DFT results

According to r2SCAN+rVV10, potassium iron selenide (K3FeSe3) in No. 14 has a hull distance of 0.0 meV atom⁻¹, an E_coh per atom of 3.38 eV atom⁻¹ and a D_calc of 3.26 g cm⁻³.
According to r2SCAN+rVV10, Li3Sr2YbBiSb2 in No. 38 has a theoretical minimum direct energy gap of 0.06 eV and a theoretical E_g^SOC of 0.00 eV.
According to r2SCAN+U+rVV10, CoAu2F8 in C2/m has a magnitude of the Co spin magnetic moment with spin-orbit coupling of 2.96 Bohr magnetons and a net spin magnetisation including spin-orbit coupling of 3.71 μB per formula unit.
According to DFT-r2SCAN, intermetallic RhZnGa in No. 47 has a CIE 1976 lightness of 76, a color coordinate a* of 4, a colour coordinate b* of 22 and a chroma C* of 22.